Formula & Symmetry & System & Functional & Remark & Result \\
\hline
NbMo$_2$ (100) surface & Fmmm, orthorhombic & film thickness 4.8 Å & GGA-PBEsol & - & surface energy per unit area 3.40 J/m² \\
AlP & - & (110)-oriented slab, ~8 Å thick, outermost P replaced by Sb & HSE & - & IP 4.80 eV \\
InGaAlP3 & Imm2 & - & GGA-PBEsol & - & electron effective mass m* 0.12 m0 \\
PdNiGeSi (001) surface & P2$_1$, monoclinic & film thickness 16.7 Å & GGA-PBEsol & doubtful: the cells may differ in a second way, such as a distortion that only some of them made, so their differences needn't come from the stated change & surface energy per unit area 1.10 J/m² \\
Lu$_2$Pd$_2$In (100) surface & P4/mbm, tetragonal & film thickness 11.3 Å & optB86b-vdW & doubtful: it includes the strain energy of another functional's geometry & surface energy per unit area 1.51 J/m² \\
CsNa3O2 & C2/m & - & GGA-PBEsol & - & electron effective mass m* 0.34 m0 \\
orthorhombic CsPbBr3 & Pnma & (010) surface, 6.8 Å film & GGA-PBEsol & - & surface energy per unit area 0.19 J/m² \\
SnSi$_7$ & R3m, rhombohedral & neutral hydrogen in an interstitial position, 32 atoms/cell & GGA-PBEsol & - & calculated largest energy gap near the Fermi level 0.215 eV; calculated energy of the lowest unoccupied state relative to the highest occupied state 0.000 eV \\